- trigonal TiSiC<sub>2</sub> [P3m1], at 6 GPa: DFT-PBE electron effective mass 0.92 electron masses
- α-Sr3P2O8 [R-3m], +1% uniaxial strain along [11-20]: LAK electron effective mass 0.46 electron masses
- trigonal InAl<sub>5</sub>N<sub>6</sub> [P3m1], +1.8% shear deformation between [0001] and [11-20]: DFT-PBEsol electron effective mass 0.36 electron masses
- TiSiO4 [P-3m1]: PBE+U electron effective mass 1.40 electron masses
- monoclinic In<sub>2</sub>AlPAs<sub>2</sub> [Cm], -0.8% [010] uniaxial strain: vdW-DF electron effective mass 0.08 electron masses
- Sc2YGaSiO8 [Cm]: DFT-PBEsol electron effective mass 0.63 electron masses
- Cd3Hg3Be5ZnS12 [P31m], -4.5% biaxial strain in the (0001) plane, other dimensions held: DFT-r2SCAN electron effective mass 0.21 electron masses
- monoclinic Ga<sub>2</sub>PAs [Cm]: DFT-PBEsol electron effective mass 0.15 electron masses
- trigonal InAlN<sub>2</sub> [P3m1]: DFT-PBEsol electron effective mass 0.13 electron masses
- monoclinic ScIn<sub>2</sub>GaN<sub>4</sub> [C2/m]: DFT-PBEsol electron effective mass 0.13 electron masses
- monoclinic LuScSi<sub>2</sub>O<sub>7</sub> [C2], biaxial ε<sub>∥</sub> = +1.6%, (010) plane: DFT-PBEsol (remark: doubtful: the differences between the cells may be largely numerical noise or rounding) electron effective mass 2.18 electron masses
- tetragonal CaGeSn<sub>2</sub>O<sub>6</sub> [P4/mmm]: DFT-r2SCAN (remark: doubtful) electron effective mass 0.65 electron masses
- cubic AlF<sub>3</sub>, biaxial ε<sub>∥</sub> = -2%, (001) plane: DFT-PBEsol electron effective mass 0.55 electron masses
- tetragonal TeBr<sub>2</sub> [P4<sub>2</sub>/mnm]: DFT (LDA) electron effective mass 0.38 electron masses
- Mg3Zn2O5 [I4/mmm]: PBEsol+U electron effective mass 0.28 electron masses
- GaAlP2 [P-4m2]: RPBE electron effective mass 0.20 electron masses